When one impact of a neutral 25 eV Ar atom on α-cristobalite SiO₂(101) bearing 4.9 single silanols per nm² plus 4.9 added HCl per nm² (0° incidence, aim 0.1 Å from the highest Si atom, line of flight 1.42 Å from Cl at +2.3 Å and 0.07 Å from H at +0.8 Å relative to the top, T_slab = 0 K) is calculated with r2SCAN molecular dynamics (remark: one trajectory, not a mean), the max. Ar depth relative to the highest host atom (positive below, negative above) is -0.11 Å, the distance of closest approach between the projectile and any Cl atom is 1.96 Å, the distance of closest approach between the projectile and any H atom is 1.76 Å, the distance of closest approach between the projectile and any O atom is 1.90 Å and the distance of closest approach between the projectile and any Si atom is 2.61 Å.

We ran r2SCAN molecular dynamics on one impact of a neutral 15 eV Ar atom on Mo(110), with half a layer of O in threefold hollows (2×1) (incident along the normal, on a line that passes 0.97 Å from Mo 0.1 Å below the top and 1.70 Å from Mo at the top, slab at 0 K) (remark: one trajectory, not a mean) and found that its max. Ar depth relative to the highest host atom (positive below, negative above) is -1.12 Å, its distance of closest approach between the projectile and any Mo atom is 1.77 Å, its distance of closest approach between the projectile and any O atom is 2.53 Å, its largest kinetic energy acquired by a recoiling Mo atom of the target is 4.55 eV and its largest kinetic energy acquired by a recoiling O atom of the target is 0.21 eV.